Crystal & System & Method & Remark & ΔE_TS relative to the clean surface (gas-phase reference for both) [eV] \\
\hline
decomposition of surface-bound CH3OH to surface-bound CH3O and H on Mo(110) with 1.7 coadsorbed C6H6 per nm² & supercell area of 1.75 nm² & r²SCAN+rVV10//rev-vdW-DF2 & the same calculation in rev-vdW-DF2 missed its lab check on clean surfaces' barriers; the clean surface's cell may differ in width & 0.16 \\
SiH(CH3)3* → SiH(CH3)2* + CH3* on ruthenium(0001) with a preadsorbed acac layer of 2.5 acac per nm² & 1.59 nm² cell, acac: acetylacetonate & optB88-vdW//rev-vdW-DF2 & the same calculation in rev-vdW-DF2 missed its lab check on clean surfaces' barriers; the saddle has no imaginary mode on a rigid slab; DFT didn't follow the whole path; an earlier saddle may be higher; the clean surface's cell may differ in width & -0.26 \\
dissociation of adsorbed N2H4 into 2 adsorbed NH2 on Ir(111) at an acac precoverage of 1.9 nm⁻² & 1.61 nm² cell, acac: acetylacetonate & r²SCAN+rVV10//rev-vdW-DF2 & the same calculation in rev-vdW-DF2 missed its lab check on clean surfaces' barriers; the clean surface's cell may differ in width & 0.12 \\
the reaction Al(CH3)2Cl* → Al(CH3)2* + Cl* on Al-terminated Al3Ta(110) precovered with 8.6 C per nm² & 1.4 nm² cell & rev-vdW-DF2 & this method missed its lab check on clean surfaces' barriers; the layer has a lower arrangement that the search missed; the surface itself rearranges; may include a further rebuilding of the surface; the clean surface was searched harder than the layer; the clean surface's value is doubtful; further bonds break past the saddle & -1.54 \\
Cl loss from SiCl3OH* to give SiCl2OH* and Cl* on the Si-terminated (110) facet of Mo3Si already carrying 11.8 O adatoms per nm² & supercell area of 1.35 nm² & rev-vdW-DF2 & this method missed its lab check on clean surfaces' barriers; the layer has a lower arrangement that the search missed; the surface itself rearranges; the clean surface's value is doubtful & 0.67 \\
reaction Rh(cod)(Cp)* → Rh(cyclo[CCHCHCHCH])(cod)* + H* on Rh(111) precovered with 7.6 O per nm² & 1.57 nm² cell, cod: 1,5-cyclooctadiene & r²SCAN+rVV10//rev-vdW-DF2 & the same calculation in rev-vdW-DF2 missed its lab check on clean surfaces' barriers; the layer has a lower arrangement that the search missed; the layer rearranges into a higher form than its reference, and a lower one may exist; the search may have missed a lower arrangement of the layer; the slab's lower magnetic state isn't used & 0.29 \\
the reaction Ti(N(CH3)2)2Cl2* → Ti(CH3NCH2)(N(CH3)2)Cl2* + H* on Al-terminated γ-TiAl(110) precovered with 3.7 CH3CH(CH2)CH3 per nm² & 1.37 nm² cell & RPBE//rev-vdW-DF2 & the barrier may be too high, as the path starts above the reactants' lowest state; the surface itself rearranges; the layer rearranges into a higher form than its reference, and a lower one may exist; may include a further rebuilding of the surface; it binds differently on the clean surface & 2.54 \\
reaction Al(C2H5)3* → Al(C2H5)2* + C2H5* on Al-terminated RuAl(100) precovered with 2.5 acac per nm² & 1.61 nm² cell, acac: acetylacetonate & r²SCAN+rVV10//rev-vdW-DF2 & the same calculation in rev-vdW-DF2 missed its lab check on clean surfaces' barriers; the clean surface's cell may differ in width & 0.78 \\
reaction Sc(Me-amd)3* → Sc(Me-amd)2* + Me-amd* on Al/Sc-terminated Al3Sc(111) precovered with 2.0 Me-amd per nm² & 2.03 nm² cell, Me-amd: N,N'-dimethylacetamidinate & RPBE//rev-vdW-DF2 & the layer rearranges into a higher form than its reference, and a lower one may exist; it binds differently on the clean surface & 3.26 \\
reaction NiCp(NO)* → Ni(cyclo[CCHCHCHCH])(NO)* + H* on Si-terminated NiSi2(111) precovered with 15.6 Ni per nm² & supercell area of 1.15 nm² & rev-vdW-DF2 & this method missed its lab check on clean surfaces' barriers; it binds differently on the clean surface & -1.60 \\
Cl loss from SiH2Cl2* to give SiH2Cl* and Cl* on the Si-terminated (10-12) facet of NbSi2 already carrying 16.9 Nb adatoms per nm² & supercell area of 1.53 nm² & rev-vdW-DF2 & this method missed its lab check on clean surfaces' barriers; the layer has a lower arrangement that the search missed; the surface itself rearranges; the layer is metastable; the clean surface's value is doubtful; further bonds break past the saddle & -2.43 \\
reaction AlH3(N(CH3)3)* → AlH3* + N(CH3)3* on Al-terminated θ-CuAl2(001) precovered with 1.1 iPr-amd per nm² & 1.83 nm² cell, iPr-amd: N,N'-diisopropylacetamidinate & optB88-vdW//rev-vdW-DF2 & the same calculation in rev-vdW-DF2 missed its lab check on clean surfaces' barriers; the clean surface's cell may differ in width & 0.13 \\